Calculations on Au in Fm-3m with PBE yield a density of states within about 0.4 eV of the Fermi level of 0.301 states/eV per atom, a Drude plasma energy (mean over directions) of 8.975 eV and a resistivity times mean free path, ρλ (mean over directions) of 8.358 10⁻¹⁶ Ω m². As measured, it has a plasma energy of 9.1 eV (Drude model parameter). With rVV10, we obtain for a sheet of CrSiTe3 in R-3 (1 layer) a cleavage energy of 0.4 J/m². Calculations on B1 manganese(II) oxide(001) surface (13.3 Å film) with PBEsol (remark: not the ground state) yield a calculated band gap of 0.0 eV. In the lab, bulk MnO (manganosite, Fm-3m) shows a band gap of 3.6 eV. With optB86b-vdW, we obtain for a sheet of W2MoS3Se3 in Cm (2 layers) (remark: doubtful) an electron affinity of 4.3 eV. Calculations on antifluorite magnesium germanide(111) surface (3.7 Å film) with rSCAN (remark: doubtful: it includes the strain energy of another functional's geometry) yield a surface energy of 0.7 J/m². With PBE+rVV10L+U, we obtain for a two-dimensional structure of VCrO2Br2 (remark: doubtful: the run may have ended in a false, metastable or unconverged electronic or spin state) a work function of 5.4 eV. With PBEsol, we obtain for P substituting for Se in CdCr2Se4 in I41/amd (1 in 16) a lattice constant a of 7.526 Å, a lattice constant c of 10.65 Å, a mean distance from the doped site to its 4 nearest neighbours of 2.403 Å and a change in volume per atom of -1.174 %. With WC, we obtain for ZrPtSi2(100) surface in Pmn2_1 (8.1 Å film) a work function of 4.0 eV.